Simulation summary

amorphous In-Ga-Zn oxide (In:Ga:Zn = 3:1:1), O atom (bonded to 3 In and 1 Ga; to 2 In and 1 Ga without the defect; 3.22 Å from the defect) at an O vacancy (charge 0; the missing O was bonded to 3 In and 1 Ga; nearest metals In at 1.7 Å, Ga at 1.7 Å, In at 2.6 Å, In at 2.8 Å and In at 3.5 Å); r²SCAN (remark: such values missed their lab check; a learned potential made the glass); quadrupole coupling C_Q of ¹⁷O: -3.08 MHz; field-gradient asymmetry η: 0.77
surface reaction CF4_ads → CF3_ads + F_ads on single-crystal Ir(111); harmonic transition-state theory on optB88-vdW//rev-vdW-DF2 (remark: the same calculation in rev-vdW-DF2 missed its lab check on barriers); log10 of the forward rate constant in s⁻¹ (200 °C): -7.4; log10 of the forward rate constant in s⁻¹ (300 °C): -3.8; log10 of the forward rate constant in s⁻¹ (400 °C): -1.3; log10 of the backward rate constant in s⁻¹ (300 °C, per site at unit coverages): -5.4; log10 of the reaction probability per collision from the gas (300 °C): -16.7
bare NiAl(110), F atom (bonded to 2 Al of the surface; one of 2 alike) of reacted F2 (split into 2 × F (on Al)), coverage 1.08 per nm²; RPBE ΔSCF on r2SCAN+rVV10 geometries (remark: its lab check passed, but had no case like this; other products may be lower); core-level F 1s binding energy (from the Fermi level, calibrated to one measured line): 684.89 eV
InGaZnO4 (amorphous, quench rate = 3 K/ps), O atom (bonded to 2 In and 2 Ga at 1.91 to 2.42 Å), non-defective cell, melt-quench realization 3; LAK on r2SCAN geometries (remark: such values missed their lab check; a learned potential made the glass); quadrupole coupling C_Q of ¹⁷O: -3.91 MHz
vapor-phase elimination of atomic O from ZrOCl2 to give ZrCl2; ωB97M-V//ωB97X-D3(BJ) (remark: not checked against measurements); bond dissociation energy at 0 K: 7.55 eV
Si(100)-(2×1) surface with all dimers doubly occupied by Cl (one per dimer atom), one impact of a neutral 5 eV H atom, incident along the normal, on a line that passes 1.91 Å from Si 1.2 Å below the top and 0.14 Å from Si 2.5 Å below the top, slab at 0 K, depths below the host's highest atom, negative above it; r2SCAN molecular dynamics (remark: one trajectory, not a mean); distance from the projectile to its nearest atom (at 0.3 fs): 3.00 Å; distance from the projectile to its nearest atom (at 2.3 fs): 2.74 Å; distance from the projectile to its nearest atom (at 4.4 fs): 2.60 Å; distance from the projectile to its nearest atom (at 6.4 fs): 2.62 Å; distance from the projectile to its nearest atom (at 8.4 fs): 2.79 Å; distance from the projectile to its nearest atom (at 10.4 fs): 2.45 Å
monoclinic gallium oxide, missing gallium atom (v_Ga), charge 0, spin 1/2, on the Ga site with 4 O at a mean 1.84 Å, about C1 symmetry, nucleus: Ga with 4 O at 1.83 to 1.85 Å, 3.98 Å from the atom with the most spin; HSE (remark: this charge is never the stable one); quadrupole coupling eQVzz/h of ⁶⁹Ga: 16.3 MHz; field-gradient asymmetry η: 0.51; net spin on the atom (in its Voronoi cell): 0.001 electrons; net p spin on the atom (in its PAW sphere): 0.001 electrons
the reaction cyclo[CCHCHCHCH]* → cyclo[CCCHCHCH]* + H* on Al-terminated Al3Ta(110); rev-vdW-DF2 (remark: not checked against measurements); reaction energy (each species adsorbed separately): 0.54 eV